First-principles data

[HSE06 hybrid DFT] c-Si, Tc interstitial (Tcᵢ), energetically preferred configuration in each charge state: elastic dipole P at charge -1, Fermi level at the valence band maximum, with Pij = P δij (positive for expansion of the host) = -0.1 eV
[HSE06 hybrid DFT] zinc-blende Si₀.₅Ge₀.₅, Ge-site P (P(Ge)), ordered alloy, ground-state structure in each charge state (remark: not checked against measurements): elastic dipole P at charge +1, Fermi level at the valence band maximum, with Pij = P δij (positive for expansion of the host) = -2.8 eV
[r2SCAN meta-GGA] B2 RuAl, Al-site vanadium (remark: not checked against measurements): elastic dipole P, with Pij = P δij (positive for expansion of the host) = -0.2 eV
[GGA-PBEsol] B2 NiAl (space group Pm-3m), Sb on Al's site (remark: not checked against measurements): elastic dipole P, with Pij = P δij (positive for expansion of the host) = 8.3 eV
[DD-r²SCAN] B1 MgO, Mg-site Hf (Hf(Mg)), energetically preferred configuration in each charge state (remark: not checked against measurements): elastic dipole P at charge +2, Fermi level at the valence band maximum, with Pij = P δij (positive for expansion of the host) = 11.0 eV